Calculated properties

1. Ia-3 Lu2O3(100) on Fd-3m Lu2Ti2O7(100): r2SCAN+rVV10 work of separation per unit area 1.65 J/m^2, d_min (film–substrate) 1.86 Å, interface dipole potential 0.127 eV
2. AgInS2(110) covered by RbCl(110): r2SCAN+rVV10 work of separation per unit area 0.410 J/m^2, d_min (film–substrate) 2.53 Å, interface dipole potential -1.98 eV
3. TiPtGe(110) covered by K2SnCl6(110): r2SCAN+rVV10 work of separation per unit area 1.37 J/m^2, d_min (film–substrate) 2.28 Å, interface dipole potential 0.471 eV
4. MgO(100) covered by cubic ZnS(110): r2SCAN+rVV10 work of separation per unit area 0.312 J/m^2, d_min (film–substrate) 2.88 Å, interface dipole potential 0.228 eV
5. BaSnO3(100) covered by RbSmSe2(11-20): r2SCAN+rVV10 work of separation per unit area 1.15 J/m^2, d_min (film–substrate) 2.30 Å, interface dipole potential -0.196 eV
6. BiGaO3(001) covered by NiAs(10-10): r2SCAN+rVV10 (remark: this method failed a lab check: work of separation) work of separation per unit area 0.721 J/m^2
7. Pm-3m SrMg(110) on Fm-3m Cu(110), fit 2: r2SCAN+rVV10 work of separation per unit area 2.24 J/m^2, d_min (film–substrate) 2.51 Å, contact potential difference Φ(SrMg) − Φ(Cu) -1.61 eV
8. Sb2Se3(101) covered by Pb(100), lattice match 2: r2SCAN+rVV10 (remark: this method failed a lab check: work of separation) work of separation per unit area 0.402 J/m^2
9. AlAs(110) covered by Bi4Si3O12(110): r2SCAN+rVV10 work of separation per unit area 0.897 J/m^2, d_min (film–substrate) 1.74 Å, interface dipole potential -0.458 eV
10. C2/c GdNbO4(010) on C2/c NdNbO4(010): r2SCAN+rVV10 work of separation per unit area 2.05 J/m^2, d_min (film–substrate) 2.39 Å, interface dipole potential 0.0961 eV
11. P42/mmc PtS(112) on R-3m CaGa2As2(10-14): r2SCAN+rVV10 work of separation per unit area 1.73 J/m^2, d_min (film–substrate) 2.40 Å, interface dipole potential 1.44 eV
12. Pb(111) in contact with Mg-ended cubic perovskite-structured KMgF3(001): r2SCAN+rVV10 (remark: this method failed a lab check: a work of adhesion's change between two substrates) interface separation energy 0.320 J/m^2, work of adhesion (limited to the metal's work of cohesion) 0.323 J/m^2, equilibrium contact angle 108 degrees
13. ScGe(010) covered by Sn(100): r2SCAN+rVV10 work of separation per unit area 1.64 J/m^2, d_min (film–substrate) 2.97 Å, contact potential difference Φ(Sn) − Φ(ScGe) 1.23 eV
14. Mo(110) covered by MnAs(10-10): r2SCAN+rVV10 work of separation per unit area 3.11 J/m^2, d_min (film–substrate) 2.50 Å, contact potential difference Φ(MnAs) − Φ(Mo) 0.255 eV
15. BaSnO3(100) covered by KLuS2(10-14): r2SCAN+rVV10 work of separation per unit area 1.98 J/m^2, d_min (film–substrate) 2.41 Å, interface dipole potential 0.480 eV
16. Si(100) covered by LaOBr(001): r2SCAN+rVV10 work of separation per unit area 0.521 J/m^2, d_min (film–substrate) 2.57 Å, interface dipole potential -0.503 eV